Calculated properties

TASK gives the (V_O + H) complex near the SiO2/4H-SiC interface, polar faces (0.7 Å into the amorphous SiO2 from interface 2, the C face, (000-1), of 4H-SiC against SiO2) (remark: one site in one model; the same calculation in HSE06 missed its lab check) a transition level above valence band of 4H-SiC (+1/0) of 1.10 eV and a transition level above valence band of 4H-SiC (0/-1) of 2.31 eV.